InGaZnO4 in P2/m, N on O's site, Ga and Zn ordered in rows, charge +1, spin 1, on the O site with 2 Ga and 2 Zn at a mean 1.99 Å, about Cs symmetry, nucleus: Ga with 4 O at 1.84 to 1.88 Å, 2.67 Å from the atom with the most spin / r²SCAN on HSE06 geometries (remark: this charge is never the stable one) / CQ(⁶⁹Ga) -8.10 MHz / spin density integrated over the atom's Voronoi cell -0.002 electrons